Simulation summary

α-cristobalite SiO₂(101) with a single-silanol density of 4.9 nm⁻², band of the antisymmetric C-H stretch of CH3 bonded to N (the lower in wavenumber of 2 such; one mode per cell) at the reacting site after the step O-HfCl3* + MeNH2 → O-HfCl2(NHMe)* + HCl (earlier: HfCl4 binds at O-H and loses Cl as HCl), simulation cell of 1.6 nm²
functional: DFT-PBEsol
remark: not checked against measurements; another conformer than in r2SCAN+rVV10; the product may have lower forms; rough, from few k-points
IR intensity per cell summed over both in-plane directions: 18 km/mol